RaPtO3 (Pnma) was studied in r2SCAN, where its calculated least direct gap equals 2.35 eV.
triclinic SiI2ClF5 (P1) was studied in r2SCAN+D4, where its volume equals 23 Å³/atom.